crystal & space group & system & theory & remark & ΔHf [eV per atom] \\
\hline
Ga7N4P3 & R3m & - & BEEF-vdW & - & -0.20 \\
Pb4Au2Sr3 & C2/m, no. 12 & - & SOGGA & - & -0.47 \\
Na3SbCo2O6 & C2/m, no. 12 & - & r2SCAN & doubtful: the run may have ended in a false, metastable or unconverged electronic or spin state & -1.58 \\
Sn2Ti2ZrSe10 & C2/m, no. 12 & 2D sheet, 1-layer slab & rev-vdW-DF2 & - & -0.75 \\
Al5GaNi6 & Cmmm, no. 65 & - & r2SCAN & - & -0.63 \\
Ca2Mn3FeC4 & C2 & - & PET-OMat-S (machine-learned potential) & - & -0.17 \\
NiCo3Ti4 & Amm2, no. 38 & - & r²SCAN+rVV10 & - & -0.32 \\
Ga6In2As3PSb4 & Fmm2, no. 42 & - & PBEsol & - & -0.17 \\
YHOS & P21/m, no. 11 & - & LAK & doubtful: it includes the strain energy of another functional's geometry & -2.33 \\
Pd3Au3Cu2 & Immm & - & PET-MAD-S 1.6 (machine-learned potential) & - & -0.11 \\
Ca2GeS4 & Fddd & - & LDA & doubtful: it includes the strain energy of another functional's geometry & -1.46 \\
Pd6Y2Si & R-3m, no. 166 & - & SOGGA11 & doubtful: it includes the strain energy of another functional's geometry & -0.91 \\
EuCaGeAs2 & Cm, no. 8 & - & PBEsol & - & -0.86 \\
NbMoVS6 & Cm, no. 8 & 2D sheet, 1-layer slab & LDA & doubtful: it includes the strain energy of another functional's geometry & -1.07 \\
AlGa2Hf2 & Fdd2, no. 43 & - & r²SCAN+SOC & doubtful: it includes the strain energy of another functional's geometry & -0.57 \\
MgCs2Cl4 & I4/mmm, no. 139 & - & LDA & doubtful: it includes the strain energy of another functional's geometry & -2.18 \\
BiTe2 & C2/m, no. 12 & - & r²SCAN+D3(BJ) & - & -0.17 \\
MgTaN2 & I41/amd & - & MACE-MPA-0 (machine-learned potential) & - & -1.16 \\
RhBa3 & Cmcm, no. 63 & - & AM05 & doubtful: it includes the strain energy of another functional's geometry & -0.08 \\
Ba3SiGe2O9 & R-3m, no. 166 & - & SevenNet-0 (machine-learned potential) & - & -2.41 \\
Tl2RbF7 & Cmmm, no. 65 & - & r2SCAN & - & -2.27 \\
Ga2Co3Fe & P-3m1, no. 164 & - & PBEsol & - & -0.26 \\
CsLiCu2Br4 & I222 & - & LDA & doubtful: it includes the strain energy of another functional's geometry & -1.11 \\
Mo3Nb2S7Se3 & Cm, no. 8 & 2D sheet, 1-layer slab & r²SCAN+D3(BJ) & - & -0.97 \\
BiI2Br & P1, no. 1 & - & PBEsol+D3 & doubtful: it includes the strain energy of another functional's geometry & -0.86 \\
RuSb & Pnma, no. 62 & - & r2SCAN & - & -0.16 \\
CrTe2I & C2/m, no. 12 & - & rVV10 & - & -0.29 \\
NbHf5B4 & P4/m, no. 83 & - & PET-OMat-S (machine-learned potential) & - & -0.48 \\
Au6Ca3Si5Ge & Fmm2, no. 42 & - & r2SCAN & doubtful: it includes the strain energy of another functional's geometry & -0.51 \\
Al4RhYGe2 & R-3m, no. 166 & - & r2SCAN & - & -0.67 \\
Cd5STe4 & I-4m2, no. 119 & - & HSE06 & - & -0.62 \\
PtSnTiSe6 & P312, no. 149 & 2D sheet, 1-layer slab & r²SCAN+rVV10 & - & -0.60 \\